We ran DFT (r2SCAN) on Mn₃Re₃Cd₂Ge₄ (Cmmm, No. 65) (remark: doubtful: the cell and its end members may not have kept one structure) and found that its mixing enthalpy with respect to P6/mmm Mn₃CdGe₂ and P6/mmm Re₃CdGe₂ is -41.03 meV atom⁻¹.